Co3Si2(10-11) (P-3m1), film 8.0 angstroms in thickness by DFT (PBEsol) -> mean nearest-neighbor separation 2.241 angstrom, slab thickness d between the centres of the outermost atoms 6.573 angstrom, minimum atomic pair distance r_min 2.206 angstrom
Cr2O3, (010) slab, roughly 8 Å in thickness, outermost Cr sites occupied by Al by DFT (PBEsol) -> mean nearest-neighbor separation 1.901 angstrom, thickness between the outermost atoms 5.945 angstrom, nearest-neighbour separation between a substitutional atom and the host film 1.823 angstrom
LaZrSi (P4/nmm), (100) surface, 10.6 Å film by DFT (r2SCAN) -> mean nearest-neighbor separation 2.908 angstrom, slab thickness d between the centres of the outermost atoms 8.742 angstrom, minimum atomic pair distance r_min 2.727 angstrom
CrYO4(110) (I41/amd), film 10.0 angstroms in thickness by DFT (r2SCAN) -> mean nearest-neighbor separation 1.795 angstrom, slab thickness d between the centres of the outermost atoms 9.556 angstrom, minimum atomic pair distance r_min 1.670 angstrom
Ga2BAs2Sb(100) (Imm2), film 5.8 angstroms in thickness by hybrid DFT (HSE06) -> mean nearest-neighbor separation 2.227 angstrom, slab thickness d between the centres of the outermost atoms 4.374 angstrom, minimum atomic pair distance r_min 2.020 angstrom
InKGe2O6(001) (C2/c), film 8.2 angstroms in thickness by DFT (r2SCAN) -> mean nearest-neighbor separation 1.865 angstrom, slab thickness d between the centres of the outermost atoms 8.294 angstrom, minimum atomic pair distance r_min 1.680 angstrom
MgTiIrAl (F-43m), (110) surface, 4.4 Å film by DFT (r2SCAN) -> mean nearest-neighbor separation 2.544 angstrom, slab thickness d between the centres of the outermost atoms 3.317 angstrom, minimum atomic pair distance r_min 2.448 angstrom
Pd7Pt3(100) (C2/m), film 6.9 angstroms in thickness by DFT (r2SCAN) -> mean nearest-neighbor separation 2.647 angstrom, slab thickness d between the centres of the outermost atoms 5.405 angstrom, minimum atomic pair distance r_min 2.575 angstrom
Al4Fe5Si(110) (P4/mmm), film 6.0 angstroms in thickness by DFT (PBEsol) -> mean nearest-neighbor separation 2.408 angstrom, slab thickness d between the centres of the outermost atoms 4.272 angstrom, minimum atomic pair distance r_min 2.311 angstrom
Mo2V(001) (C2/m), film 13.1 angstroms in thickness by DFT (r2SCAN) -> mean nearest-neighbor separation 2.607 angstrom, slab thickness d between the centres of the outermost atoms 10.85 angstrom, minimum atomic pair distance r_min 2.557 angstrom
TiCr3Te8 (R-3m), sheet, 2 layers by r²SCAN+rVV10 -> mean nearest-neighbor separation 2.718 angstrom, thickness between the outermost atoms 10.39 angstrom, average interlayer spacing 6.965 angstrom
Pd4Ti(001) (I4/m), film 3.8 angstroms in thickness by DFT (r2SCAN) -> mean nearest-neighbor separation 2.461 angstrom, slab thickness d between the centres of the outermost atoms 1.999 angstrom, minimum atomic pair distance r_min 2.461 angstrom
Al3PAs2(100) (I-4m2), film 7.9 angstroms in thickness by DFT (PBEsol) -> mean nearest-neighbor separation 2.394 angstrom, slab thickness d between the centres of the outermost atoms 6.494 angstrom, minimum atomic pair distance r_min 2.340 angstrom
Zn2IrTa(100) (I-4m2), film 4.2 angstroms in thickness by DFT (r2SCAN) -> mean nearest-neighbor separation 2.573 angstrom, slab thickness d between the centres of the outermost atoms 2.411 angstrom, minimum atomic pair distance r_min 2.531 angstrom
Al2VTi(100) (I4/mmm), film 11.6 angstroms in thickness by DFT (r2SCAN) -> mean nearest-neighbor separation 2.701 angstrom, slab thickness d between the centres of the outermost atoms 9.727 angstrom, minimum atomic pair distance r_min 2.663 angstrom
ZrLaSbO6(11-20) (P312), film 5.4 angstroms in thickness by hybrid DFT (HSE06) -> mean nearest-neighbor separation 1.955 angstrom, slab thickness d between the centres of the outermost atoms 4.552 angstrom, minimum atomic pair distance r_min 1.856 angstrom
SnCd2GeP4(100) (I-4), film 11.6 angstroms in thickness by DFT (r2SCAN) -> mean nearest-neighbor separation 2.393 angstrom, slab thickness d between the centres of the outermost atoms 11.61 angstrom, minimum atomic pair distance r_min 2.207 angstrom
AuAsTe(001) (C2/m), film 11.8 angstroms in thickness by DFT (PBEsol) -> mean nearest-neighbor separation 2.532 angstrom, slab thickness d between the centres of the outermost atoms 10.53 angstrom, minimum atomic pair distance r_min 2.447 angstrom
Ga2InSb3(110) (Cmc21), film 4.3 angstroms in thickness by hybrid DFT (HSE06) -> mean nearest-neighbor separation 2.642 angstrom, slab thickness d between the centres of the outermost atoms 3.546 angstrom, minimum atomic pair distance r_min 2.611 angstrom
In6N3PAs2 (P31m), (10-10) surface, 5.8 Å film by DFT (r2SCAN) -> mean nearest-neighbor separation 2.234 angstrom, slab thickness d between the centres of the outermost atoms 4.858 angstrom, minimum atomic pair distance r_min 2.071 angstrom
Sr6MgAg (I4/mmm), (100) surface, 8.6 Å film by DFT (r2SCAN) -> mean nearest-neighbor separation 3.607 angstrom, slab thickness d between the centres of the outermost atoms 5.973 angstrom, minimum atomic pair distance r_min 3.197 angstrom
Hf3TiS4Se4 (Cm), sheet, 1 layer by HSE06+D3 -> mean nearest-neighbor separation 2.528 angstrom, thickness between the outermost atoms 3.192 angstrom, length of lattice vector a 3.633 angstrom, length of lattice vector b 12.55 angstrom
SnSe3 (P21/m), (100) surface, 16.8 Å film by DFT (PBEsol) -> mean nearest-neighbor separation 2.500 angstrom, slab thickness d between the centres of the outermost atoms 14.49 angstrom, minimum atomic pair distance r_min 2.214 angstrom
Mo2C, (11-20) slab, roughly 10 Å in thickness, outermost Mo sites occupied by Ti by DFT (PBEsol) -> mean nearest-neighbor separation 2.067 angstrom, thickness between the outermost atoms 8.795 angstrom, nearest-neighbour separation between a substitutional atom and the host film 2.041 angstrom
SnNbTiHf, (110) slab, roughly 12 Å in thickness, outermost Sn sites occupied by Al by DFT (PBEsol) -> mean nearest-neighbor separation 2.790 angstrom, thickness between the outermost atoms 9.867 angstrom, nearest-neighbour separation between a substitutional atom and the host film 2.894 angstrom
TaRhO4(001) (P2/c), film 7.7 angstroms in thickness by hybrid DFT (HSE06) -> mean nearest-neighbor separation 1.914 angstrom, slab thickness d between the centres of the outermost atoms 6.709 angstrom, minimum atomic pair distance r_min 1.832 angstrom
CoRu2(11-20) (P-6m2), film 4.0 angstroms in thickness by DFT (r2SCAN) -> mean nearest-neighbor separation 2.452 angstrom, slab thickness d between the centres of the outermost atoms 2.494 angstrom, minimum atomic pair distance r_min 2.326 angstrom
InZn2Hf3(101) (P4/mmm), film 11.7 angstroms in thickness by DFT (r2SCAN) -> mean nearest-neighbor separation 2.856 angstrom, slab thickness d between the centres of the outermost atoms 10.52 angstrom, minimum atomic pair distance r_min 2.770 angstrom
L21 SnNi2Hf(110), film 6.6 angstroms in thickness by DFT (r2SCAN) -> mean nearest-neighbor separation 2.628 angstrom, slab thickness d between the centres of the outermost atoms 4.598 angstrom, minimum atomic pair distance r_min 2.575 angstrom
Ga4In2Te5Se (Cm), two-dimensional structure, 1L by r²SCAN+D3(BJ) -> mean nearest-neighbor separation 2.600 angstrom, thickness between the outermost atoms 5.396 angstrom, length of lattice vector a 4.110 angstrom, length of lattice vector b 24.05 angstrom
CoPt2Pd (R-3m), (11-20) surface, 4.1 Å film by DFT (PBEsol) -> mean nearest-neighbor separation 2.537 angstrom, slab thickness d between the centres of the outermost atoms 2.693 angstrom, minimum atomic pair distance r_min 2.237 angstrom
GaCo3Sc2(10-10) (P63/mmc), film 4.3 angstroms in thickness by DFT (r2SCAN) -> mean nearest-neighbor separation 2.431 angstrom, slab thickness d between the centres of the outermost atoms 3.184 angstrom, minimum atomic pair distance r_min 2.218 angstrom